* Lu$_{2}$O$_{2}$Se [P6$_{3}$/mmc], V$_{Lu}$ (q = 0), 30-atom cell: HSE06 hybrid DFT calculated widest gap near the Fermi level 3.238 eV, calculated gap between filled and empty levels 0.000 eV